DFT results

Compound & Symmetry & Functional & Result & expt. \\
\hline
CsCl-type CaTl & Pm-3m & r2SCAN+rVV10 & enthalpy of formation -0.54 eV atom⁻¹ & formation enthalpy = -163.2 kJ/mol \\
ZrFe4Al & F-43m & PBEsol+DMFT at 600 K with a fixed double counting, paramagnetic & DMFT-calculated electronic gap of the paramagnet 0.0 eV; correlation-induced mass enhancement calculated with DMFT 2.58; DMFT-calculated electronic heat capacity coefficient per f.u. 64.6 mJ/(mol K²); maximum instantaneous local moment along a single axis (DMFT) 2.06 μB; largest screened local moment along one axis from paramagnetic DMFT 1.10 μB & - \\